## C4N5S3Cl3 in P21/m
r²SCAN+rVV10 results
Cl 3p orbital occupancy per atom: 5.1
band center ε_3p − E<sub>VBM</sub> of occupied Cl states: -3.10 eV

## monoclinic K<sub>3</sub>Np<sub>2</sub>ScTe<sub>6</sub> in #12
r²SCAN+rVV10 results
K 3p orbital occupancy per atom: 6.0
band center ε_3p − E<sub>VBM</sub> of occupied K states: -14.27 eV
Sc 3d orbital occupancy per atom: 1.6
band center ε_3d − E<sub>VBM</sub> of occupied Sc states: -2.25 eV
Np 6d orbital occupancy per atom: 2.0
Np 5f orbital occupancy per atom: 4.2

## C17H16BrClN2Pt in P-1
r²SCAN+rVV10 results
N 2p orbital occupancy per atom: 3.4
band center ε_2p − E<sub>VBM</sub> of occupied N states: -6.16 eV
H 1s orbital occupancy per atom: 0.7
band center ε_1s − E<sub>VBM</sub> of occupied H states: -5.95 eV
Pt 5d orbital occupancy per atom: 8.5
band center ε_5d − E<sub>VBM</sub> of occupied Pt states: -1.35 eV

## tetragonal AlPt<sub>12</sub>Sn<sub>3</sub> in #123
DFT-r2SCAN results
Pt 5d orbital occupancy per atom: 9.0
centre of gravity of the occupied Pt 5d states with respect to the Fermi energy: -3.51 eV
Al 3p orbital occupancy per atom: 2.0
centre of gravity of the occupied Al 3p states with respect to the Fermi energy: -5.14 eV
Sn 5s orbital occupancy per atom: 1.4
centre of gravity of the occupied Sn 5s states with respect to the Fermi energy: -8.17 eV

## trigonal Gd<sub>6</sub>RuS<sub>14</sub>Si<sub>2</sub> in #143
DFT-r2SCAN results
Gd 5d orbital occupancy per atom: 1.8
Gd 4f orbital occupancy per atom: 7.1
band center ε_4f − E<sub>VBM</sub> of occupied Gd states: -5.19 eV
Ru 4d orbital occupancy per atom: 7.0
band center ε_4d − E<sub>VBM</sub> of occupied Ru states: -1.62 eV
Si 3p orbital occupancy per atom: 2.2

## Co2(AsO4)Cl in P21/m
r²SCAN+U results
Co 3d orbital occupancy per atom: 7.2
band center ε_3d − E<sub>VBM</sub> of occupied Co states: -2.50 eV
As 4s orbital occupancy per atom: 0.5
band center ε_4s − E<sub>VBM</sub> of occupied As states: -9.22 eV
As 4p orbital occupancy per atom: 1.2
band center ε_4p − E<sub>VBM</sub> of occupied As states: -5.26 eV

## Hf2Pt2Cu2InAl in P-4m2
DFT-r2SCAN results
In 5s orbital occupancy per atom: 1.1
centre of gravity of the occupied In 5s states with respect to the Fermi energy: -6.86 eV
In 5p orbital occupancy per atom: 2.6
centre of gravity of the occupied In 5p states with respect to the Fermi energy: -3.58 eV
Al 3p orbital occupancy per atom: 2.6
centre of gravity of the occupied Al 3p states with respect to the Fermi energy: -3.66 eV

## orthorhombic CCa<sub>2</sub>Co<sub>2</sub>Ga in #71
DFT-r2SCAN results
C 2p orbital occupancy per atom: 3.7
centre of gravity of the occupied C 2p states with respect to the Fermi energy: -3.12 eV

## monoclinic C<sub>11</sub>H<sub>12</sub>F<sub>2</sub>O<sub>4</sub> in #5
r²SCAN+rVV10 results
C 2p orbital occupancy per atom: 2.6
band center ε_2p − E<sub>VBM</sub> of occupied C states: -5.21 eV
H 1s orbital occupancy per atom: 0.6
band center ε_1s − E<sub>VBM</sub> of occupied H states: -5.82 eV
O 2p orbital occupancy per atom: 4.7
band center ε_2p − E<sub>VBM</sub> of occupied O states: -3.90 eV

## Rh4InSb3 in Pm
DFT-r2SCAN results
Rh 4d orbital occupancy per atom: 8.5
centre of gravity of the occupied Rh 4d states with respect to the Fermi energy: -2.60 eV
In 5s orbital occupancy per atom: 1.2
centre of gravity of the occupied In 5s states with respect to the Fermi energy: -5.78 eV
In 5p orbital occupancy per atom: 2.0
centre of gravity of the occupied In 5p states with respect to the Fermi energy: -3.20 eV

## Au2PoS in Cm
r²SCAN+rVV10 results
Au 5d orbital occupancy per atom: 9.5
centre of gravity of the occupied Au 5d states with respect to the Fermi energy: -4.17 eV
Po 6p orbital occupancy per atom: 4.0
centre of gravity of the occupied Po 6p states with respect to the Fermi energy: -3.42 eV
S 3p orbital occupancy per atom: 4.7
centre of gravity of the occupied S 3p states with respect to the Fermi energy: -3.68 eV

## tetragonal Ba<sub>2</sub>Ge<sub>3</sub>MgPd<sub>4</sub> in #115
DFT-r2SCAN results
Ge 4p orbital occupancy per atom: 3.2
centre of gravity of the occupied Ge 4p states with respect to the Fermi energy: -2.74 eV

## orthorhombic Ge<sub>2</sub>Ru<sub>2</sub>Y<sub>3</sub> in #57
DFT-r2SCAN results
Ge 4p orbital occupancy per atom: 3.0
centre of gravity of the occupied Ge 4p states with respect to the Fermi energy: -2.85 eV

## monoclinic C<sub>5</sub>H<sub>10</sub>F<sub>2</sub>N<sub>2</sub> in #15
r²SCAN+rVV10 results
F 2p orbital occupancy per atom: 5.3
band center ε_2p − E<sub>VBM</sub> of occupied F states: -5.48 eV

## monoclinic CH<sub>8</sub>GaN in #15
r²SCAN+rVV10 results
Ga 4p orbital occupancy per atom: 1.8
band center ε_4p − E<sub>VBM</sub> of occupied Ga states: -0.85 eV
C 2p orbital occupancy per atom: 3.2
band center ε_2p − E<sub>VBM</sub> of occupied C states: -4.44 eV

## tetragonal As<sub>2</sub>GeNi<sub>9</sub> in #123
DFT-r2SCAN results
As 4s orbital occupancy per atom: 1.7
centre of gravity of the occupied As 4s states with respect to the Fermi energy: -12.87 eV
As 4p orbital occupancy per atom: 3.7
centre of gravity of the occupied As 4p states with respect to the Fermi energy: -5.98 eV